HSE06+D3 run on gamma-GaSe in R3m finished: net magnetic moment = 0.0 μB/atom
r²SCAN+U run on MgTi2O5 in C2/c finished: net magnetic moment = 0.0 μB/atom
r²SCAN+D4 run on MoN4Zn3 in Pmn21, no. 31 finished: net magnetic moment = 0.0 μB/atom
DFT (r2SCAN) run on La4OSn2 in I4/mmm, no. 139 finished: net magnetic moment = 0.2 μB/atom
HSE06+D3 run on O2SeSm2 in P-3m1, no. 164 (remark: 4f moments left out) finished: net magnetic moment = 0.0 μB/atom
DFT (r2SCAN) run on Nb5Rh in C2/m finished: net magnetic moment = 0.0 μB/atom
DFT (r2SCAN) run on O20SnTi9 in C2/m, no. 12 finished: net magnetic moment = 0.0 μB/atom
DFT (r2SCAN) run on B2 LiMg finished: net magnetic moment = 0.0 μB/atom
DFT (r2SCAN) run on RbNaMg3O4 in Cm finished: net magnetic moment = 0.0 μB/atom
vdW-DF-cx run on EuGe2-type CaSi2 in P-3m1, no. 164 finished: net magnetic moment = 0.0 μB/atom
DFT (r2SCAN) run on Pd2InTe in P21/c finished: net magnetic moment = 0.0 μB/atom
r²SCAN+rVV10 run on Cd2O7P2 in P-1, no. 2 finished: net magnetic moment = 0.0 μB/atom